DFT results

With optB88-vdW//rev-vdW-DF2, we obtain for Al(CH$_3$)F adsorbed on the Ru(0001) surface (remark: the same calculation in rev-vdW-DF2 missed its lab check; some starts fell apart, so it may be short-lived) a formation energy (against Al(s), CH4(g), HF(g) and H2(g)) of -2.48 eV.
Calculations on F interstitial defect in amorphous InGaZnO$_4$, cooling rate = 270 K/ps (site where it relaxes to a fluoride ion in the -1 charge state, d(F–Zn) = 2.09 Å, d(F–In) = 2.17, 2.23 Å, E$_F$ = E$_C$, μ_F = ½E(F$_2$)) with DD-PBE0 (remark: a learned potential made the glass; not checked against measurements; one site in one model; includes a lasting rearrangement of the glass) yield a formation energy (charge -1) of -4.10 eV.
Calculations on BH$_2$ adsorbed on the Mo(321) surface with RPBE//rev-vdW-DF2 (remark: the same calculation in rev-vdW-DF2 missed its lab check) yield a formation energy (against BH3(g) and H2(g)) of -2.30 eV.
Calculations on CH2NC adsorbed on Rh(111) with rev-vdW-DF2 (remark: this method missed its lab check) yield a formation energy (against CH4(g), NH3(g) and H2(g)) of 2.81 eV.